{"compound": "La8RuCu2", "space_group": "C2/m, #12", "method": "r2SCAN", "quadrupole coupling size (Cu) [MHz]": 11.8, "highest NQR line (Cu) [MHz]": 5.91}
{"compound": "SrMg2Pd3", "space_group": "P6/mmm, #191", "method": "r2SCAN", "nearest neighbours (Mg–Pd) [Å]": 2.64, "nearest neighbours (Sr–Mg) [Å]": 3.36}
{"compound": "NbSeCl3", "space_group": "P2/c, #13", "method": "r2SCAN+rVV10", "bulk over shear modulus": 2.29, "longitudinal sound speed [km/s]": 2.76, "transverse sound speed [km/s]": 1.45, "mean sound speed [km/s]": 1.62, "Debye temperature [K]": 166, "minimum lattice thermal conductivity [W/(m K)]": 0.37}
{"compound": "Sr2Cu4GeSi3", "space_group": "P-4m2", "method": "r2SCAN", "volume [Å³/atom]": 17.5}